Calculated properties

Experimentally, Ga2O3 (β, C2/m) has a defect level above the valence band of 0.79 eV (film, for Zn, deep acceptor, Zn on Ga site, Mg-Zn co-doped, optical absorption). Within HSE, a Zn-on-Ga substitution in alpha-gallia (R-3c) (remark: a charge may not be stable; the host's gap may be too narrow; not checked against measurements) is found to have a (+1/0) defect level above the top of the valence band of 0.57 eV, a (+1/0) defect level below the bottom of the conduction band of 4.07 eV, a (0/-1) defect level above the top of the valence band of 0.72 eV and a (0/-1) defect level below the bottom of the conduction band of 3.91 eV.